Computed values

MgCp2 adsorbed on β-Si3N4(0001) with 6.0 F and 6.0 NH per nm², coverage 0.67 per nm², intact; r2SCAN+rVV10; d_min(H_ads···H_surf), nonbonded 2.01 Å; maximum adsorption-induced Mg–C bond length change 0.027 Å